DFT results

Within r²SCAN, for the best-conducting or the mean polarisation, rhombohedral NaLi₅Sn₂ [No. 166] is found to have a lowest plasmon resonance energy (max-conductivity or avg. polarization) of 2.04 eV.

tetragonal Na₂Li₇As₃ [No. 139] was studied in DFT (r2SCAN), where its density equals 2.82 g/cm³ and its crystal binding energy relative to isolated atoms equals 2.55 eV/atom.

orthorhombic Li₂C₂ [No. 71] (gap: HSE06) was studied in the Bethe-Salpeter equation (on r²SCAN's bands), where its Bethe-Salpeter binding energy Eb of the first singlet exciton equals 1.285 eV, its energy separation from S1 to the first bright excitonic state equals 623 meV, its total oscillator strength f_tot of the first bright exciton equals 1.88 per nm³, its first bright exciton's oscillator strength in its most strongly absorbed polarisation equals 5.6 per nm³ and its exciton singlet–triplet splitting equals 677.0 meV.

ilmenite CdSnO3 [R-3] was studied in hybrid DFT (HSE06), where its calculated minimum direct band gap equals 2.87 eV. Experiment gives CdSnO3 (R-3) a band gap of 3.07 eV (ilmenite).